Computed values

crystal & case & method & remark & isotropic ²⁷Al hyperfine coupling a [MHz] & axial ²⁷Al hyperfine coupling b (A∥ = a + 2b) [MHz] \\
\hline
aluminum nitride & Tc incorporated on the Al sublattice, charge +2, spin 1, about C3v symmetry, nucleus: Al with 4 N at 1.86 to 1.97 Å, 3.07 Å from the atom with the most spin, mean of 3 alike & r2SCAN on HSE06 geometries & the isotropic part lacks core polarization & 13.2 & 1.50 \\